Calculated properties

We ran PBEsol+DMFT on hcp nickel (P6$_{3}$/mmc) and found that its largest long-lived d-shell local moment in the paramagnetic state is 0.326 μ_B and its largest instantaneous d-shell moment m$_{inst}$ is 1.040 μ_B. We ran PBEsol+DMFT on MoNb$_{2}$S$_{6}$Se$_{2}$W (P1) and found that its largest long-lived d-shell local moment in the paramagnetic state is 0.131 μ_B, its largest instantaneous d-shell moment m$_{inst}$ is 1.749 μ_B and its QP mass enhancement is 1.086. We ran PBEsol+DMFT on VHf2S6 (P-31m) and found that its largest long-lived d-shell local moment in the paramagnetic state is 1.059 μ_B, its largest instantaneous d-shell moment m$_{inst}$ is 1.912 μ_B and its QP mass enhancement is 1.965. We ran PBEsol+DMFT on the (11-20) surface plane of NiTe (nickel monotelluride) (R3m) (5.2 Å film) and found that its largest long-lived d-shell local moment in the paramagnetic state is 0.151 μ_B, its largest instantaneous d-shell moment m$_{inst}$ is 1.006 μ_B and its QP mass enhancement is 1.435.